We ran r2SCAN+rVV10 on TaSb (#129) and found that its real part of the dielectric function at 633 nm is 8.0 and its imaginary part of the dielectric function at 633 nm is 24. When Tl3PrPm2Te6 (#12) is calculated with r2SCAN+rVV10, the electron m* (∥ a) is 0.40 m_0, the electron mass parallel to the b-axis is 0.41 m_0 and the conduction-band effective mass normal to the (001) plane is 3.4 m_0. We ran DFT-r2SCAN on Fe7Co (#166) and found that its volume per atom is 11.6 Å³/atom. We ran DFT-r2SCAN on Ca3Au2Zn (Pnma) and found that its plasma frequency is 2.81 eV, its rms electron group velocity at E_F is 3.55 ×10⁵ m/s, its product of resistivity and mean free path is 24.7 ×10⁻¹⁶ Ω m², its lowest plasma frequency ω_p is 2.11 eV, its plasma frequency along the direction where it is highest is 3.45 eV and its resistivity × MFP along the best axis is 17.8 ×10⁻¹⁶ Ω m². When Ca2Al2Sn2O9 (#60) is calculated with DFT-r2SCAN, the compression modulus is 133 GPa. When Na3Cd3ReO8 (#166) is calculated with r2SCAN+SOC, the r2SCAN gap with SOC is 1.96 eV. We ran DFT-r2SCAN on Au8Ga2Sn (C2/m) and found that its average interband ε₂ between 800 and 2500 nm is 56. We ran DFT-r2SCAN on K2SrNp2O7 (#139) and found that its volume per atom is 16.9 Å³/atom. We ran DFT-r2SCAN on PdAuZn2 (#123) (remark: metallic, and in good metals electrons carry most of the heat) and found that its B/G is 6.45, its longitudinal elastic wave velocity (v_l) is 3.81 km s⁻¹, its v_t is 1.37 km s⁻¹, its average elastic wave velocity v_m is 1.55 km s⁻¹, its Debye temperature (Θ_D) is 188 K and its κ_L,min is 0.60 W/mK. When BaCuBi (P63/mmc) is calculated with r2SCAN+rVV10, the interband contribution to ε_2 at 3 eV is 8.6 and the interband contribution to ε_2 at 5 eV is 8.2. When C3H4ON2S (#2) is calculated with r2SCAN+rVV10, the energy separation ΔE to the next valence band is 0.08 eV. When (C4H4N2)(C6H2O4Cl2) (#2) is calculated with r2SCAN+rVV10 shifted to the HSE06 gap, the 589 nm refractive index along an indicatrix axis inclined at 26° to a is 1.63, the index of refraction at 589 nm along a principal axis tilted 21° from b is 1.83 and the refractive index n for 589 nm light polarised at 27° to the c axis is 2.35.